Q: What does PBEsol give for Mg2C [Fm-3m] (+0.75% biaxial strain in the (110) plane)?
A: The static dielectric constant ε_0 is 17.1.

Q: What does PBEsol give for Cs2PbF2At2 [I4/mmm] (at 1.5 GPa)?
A: The softest optical mode frequency at q = 0 (negative if unstable) is 26.16 cm-1, the direction-averaged optical dielectric constant is 4.636, the directionally averaged long-wavelength refractive index is 2.153 and the optical birefringence (extraordinary minus ordinary) is 0.415.

Q: What does MS2 give for NaAlSeS [C2]?
A: The calculated electronic band gap is 3.63 eV.

Task: estimate the HSE06 result for ordered ZnSe0.25S0.5Te0.25 [Cm].
Answer: calculated E_g^dir 1.688 eV

Q: What does OFR2 give for Sr2IrGe [R3m] (on the lattice of Sr2NiGe)?
A: The electronic density of states near the Fermi level (within about 0.2 eV) is 0.830 states/eV per atom and the average band velocity magnitude at E_F is 3.920 10⁵ m/s.

Task: estimate the SevenNet-l3i5 (machine-learned potential) result for Sr2YAgS4 [P2/m].
Answer: volume per atom 24.6 Å^3/atom

Q: What does HSE06 give for ordered Ta0.5Nb0.5Au4 [Cmmm]?
A: The formation energy per atom is -0.06 eV per atom.

Task: estimate the r2SCAN+SOC result for In3Ga3Sb2P4 [Cm].
Answer: calculated electronic band gap 0.36 eV

Q: What does HSE06 give for ordered Na0.5Li0.5HSe [P1]?
A: The calculated electronic band gap is 3.79 eV.

Task: estimate the SevenNet-0 (machine-learned potential) result for W7Ru [C2/m] (remark: without LO-TO splitting).
Answer: highest Γ-point phonon frequency 166 cm-1

Q: What does PBEsol give for Ba2CoSi [R3m] (remark: without LO-TO splitting)?
A: The highest Γ-point phonon frequency is 308 cm-1.

Q: What does r2SCAN give for Ba2Cu2STeSe [Cm] (+1% biaxial strain in the (001) plane)?
A: The volume per atom is 26.4 Å^3/atom.

Q: What does r2SCAN give for Al4NP2Sb [P-4m2] (-1.6% biaxial strain in the (110) plane)?
A: The softest optical mode frequency at q = 0 (negative if unstable) is 67.90 cm-1.

Q: What does HSE12s give for SnGe4Si [Imm2] (at 4.5 GPa)?
A: The calculated E_g^dir is 0.692 eV.

Q: What does PBEsol give for NbAg2Cu [P4/mmm]?
A: The softest optical mode frequency at q = 0 (negative if unstable) is 52.31 cm-1.

Task: estimate the HSE06 result for Sc2Ni4BCSi2 [Amm2].
Answer: calculated electronic band gap 0.00 eV

Q: What does TASK give for CsRbIn2Cl6 [Cm]?
A: The calculated electronic band gap is 4.42 eV.

Task: estimate the r2SCAN+rVV10 result for ordered Sn0.25Ge0.75O [P1] (+1.5% biaxial strain in the (001) plane).
Answer: maximum first-shell Ge–neighbour separation r_max 1.957 angstrom and relative change in the (001) interplanar spacing -0.935 %

Task: estimate the r2SCAN result for BeCd2S2Se [Imm2].
Answer: shear sound speed (polycrystalline) 2.258 km/s and Debye temperature Θ_D from the average sound velocity 267.9 K

Q: What does PET-OMat-S (machine-learned potential) give for FeCu2Al4 [I4/mmm]?
A: The formation energy per atom is -0.24 eV per atom.

Task: estimate the PBEsol result for IrPtAl2 [P4/mmm].
Answer: volume per atom 13.8 Å^3/atom

Task: estimate the PBEsol result for TaCu2Al [P4/mmm].
Answer: volume per atom 13.9 Å^3/atom

Q: What does HISS give for orthorhombic ruthenium diboride (+2.25% shear strain between [001] and [100]) (remark: without LO-TO splitting)?
A: The highest Γ-point phonon frequency is 878 cm-1.

Task: estimate the r2SCAN+rVV10 result for WReSSe3 [Pmn21].
Answer: electronic density of states near the Fermi level (within about 0.4 eV) 0.360 states/eV per atom